compound; space group; case; theory; result
CsGaSeTe; Pmm2, No. 25; at the lattice parameters of CsScSeTe; DFT-PBEsol; "DOS within ~0.2 eV of E_F 0.292 states/eV per atom; Fermi-surface average of v_F 2.663 10⁵ m/s"
niobium hafnium molybdenum carbide NbHf₂MoC₄; Cmm2, No. 35; -; DFT (LDA); DOS within ~0.2 eV of E_F 0.690 states/eV per atom
tantalum tungsten telluride TaWTe₄; -; 2D slab; DFT-r2SCAN; DOS within ~0.2 eV of E_F 0.584 states/eV per atom
tantalum molybdenum sulfide TaMoS₄; -; 2D slab, in-plane strain: +4.5%, biaxial; DFT-PBE; "DOS within ~0.2 eV of E_F 0.393 states/eV per atom; energy relative to the unstrained structure 55.93 meV/atom; average in-plane stress (tensile positive) 5.891 N/m"